rhombohedral NaNbO$_{3}$(11$\bar{2}$0) surface [R3c, rhombohedral], 8.2 Å thick layer by r²SCAN → electron affinity (EA) 4.2 eV
Ga$_{3}$P$_{2}$As(100) surface [I$\bar{4}$m2, tetragonal], 7.8 Å thick layer by GGA-PBEsol → electron affinity (EA) 4.2 eV
Bi2As2Se3Te3, sheet by HSEsol (remark: doubtful) → electron affinity (EA) 4.8 eV
Ta$_{2}$O$_{5}$(010) surface [Cmmm, orthorhombic], 6.5 Å thick layer by GGA-PBE → electron affinity (EA) 3.5 eV [observed: Ta2O5 (phase not stated): electron affinity = 3.3 eV]
BiInSe3 [R3m], sheet, 1 layer by r2SCAN+D4 (remark: doubtful) → electron affinity (EA) 4.5 eV
MgScGaO$_{4}$(11$\bar{2}$0) surface [R3m, rhombohedral], 4.9 Å thick layer by r²SCAN → electron affinity (EA) 2.2 eV
ordered Na$_{2}$Zn$_{0.5}$Cd$_{0.5}$S$_{2}$(001) surface [I222, orthorhombic], 10.9 Å thick layer by GGA-PBEsol → electron affinity (EA) 2.7 eV
zinc-blende Si$_{0.5}$Ge$_{0.5}$(110) surface, 7.9 Å layer with hydrogen surface passivation by r2SCAN+rVV10 → electron affinity (EA) 3.3 eV
Cs6InAs3 [P21/m], (010) surface, 6.5 Å film by HSE06@PBE → electron affinity (EA) 1.4 eV
ordered Mg$_{0.5}$Cd$_{0.5}$S(11$\bar{2}$0) surface [P3m1, trigonal], 8.1 Å thick layer by r²SCAN → electron affinity (EA) 3.6 eV
Ga$_{3}$Te$_{2}$Se, 2D sheet by HSE06@PBE (remark: doubtful) → electron affinity (EA) 3.4 eV
anatase HfO$_{2}$(001) surface [I4$_{1}$/amd, tetragonal], 10.5 Å thick layer by HSE06@PBE → electron affinity (EA) 1.6 eV [observed: HfO2 (phase not stated): electron affinity = 2.7 eV]
SrZrO3 [Pnma], (100) surface, 5.9 Å film by HSE → electron affinity (EA) 1.5 eV
ZnBi$_{2}$Se$_{4}$ [R$\bar{3}$m, rhombohedral], 2D sheet, layer number N = 1 by PBE+D3(BJ) → electron affinity (EA) 4.7 eV
Ga$_{2}$AlAs$_{3}$(010) surface [Cm, monoclinic], 6.0 Å thick layer by GGA-PBEsol → electron affinity (EA) 4.9 eV
InSe, 2D sheet by GGA-PBEsol → electron affinity (EA) 4.1 eV
GeSb$_{2}$Se$_{4}$ [R3m, rhombohedral], 2D sheet, layer number N = 1 by rev-vdW-DF2 (remark: doubtful) → electron affinity (EA) 5.8 eV
In$_{2}$CTe(11$\bar{2}$0) surface [R3m, rhombohedral], 5.9 Å thick layer by GGA-PBEsol → electron affinity (EA) 4.3 eV
BiSc2SbTe6, sheet by PW91 (remark: doubtful) → electron affinity (EA) 4.4 eV
ordered Ga$_{0.4}$Al$_{0.6}$As$_{0.8}$Sb$_{0.2}$(11$\bar{2}$0) surface [R3m, rhombohedral], 8.1 Å thick layer by GGA-PBEsol → electron affinity (EA) 4.2 eV
CuBiSCl$_{2}$(100) surface [Cmcm, orthorhombic], 4.0 Å thick layer by GGA-PBE → electron affinity (EA) 4.4 eV
ordered Ge$_{0.75}$Si$_{0.25}$(11$\bar{2}$0) surface [R3m, rhombohedral], 11.8 Å layer with hydrogen surface passivation by DFT-LDA → electron affinity (EA) 3.7 eV
SnSSe [C2/m], sheet, 1 layer by HSE06@PBE → electron affinity (EA) 5.1 eV
LaY$_{3}$O$_{6}$(11$\bar{2}$0) surface [P3m1, trigonal], 7.4 Å thick layer by GGA-PBE → electron affinity (EA) 0.8 eV
rock-salt BaO [Fm-3m], (001) surface, 16.8 Å film by rev-vdW-DF2 → electron affinity (EA) 1.5 eV [observed: BaO (Fm-3m): electron affinity = 0.57 eV]
cristobalite SiO$_{2}$(100) surface [P4$_{1}$2$_{1}$2, tetragonal], 5.0 Å thick layer by GGA-PBEsol → electron affinity (EA) 2.9 eV [observed: SiO2 (amorphous): electron affinity = 0.9 eV (298 K)]
TiSiC2 [P63mc], (11-20) surface, 8.0 Å film by GGA-PBEsol → electron affinity (EA) 3.5 eV
chalcopyrite CuGaSe2 [I-42d], (110) surface, 12.0 Å film by GGA-PBE → electron affinity (EA) 4.3 eV [observed: CuGaSe2 (I-42d): electron affinity = 4 eV]
InTe [R3m], sheet, 1 layer by r2SCAN+D3(BJ) → electron affinity (EA) 3.8 eV
ordered GaSe$_{0.875}$S$_{0.125}$, 2D sheet by GGA-PBEsol → electron affinity (EA) 3.8 eV
rock-salt PbTe(001) surface [Fm$\bar{3}$m, cubic], 16.1 Å thick layer by GGA-PBEsol → electron affinity (EA) 3.8 eV [observed: PbTe (cubic, Fm-3m): electron affinity = 4.6 eV (298 K)]
NbFeSb(110) surface [F$\bar{4}$3m, cubic], 4.2 Å thick layer by GGA-PBE (remark: doubtful) → electron affinity (EA) 3.8 eV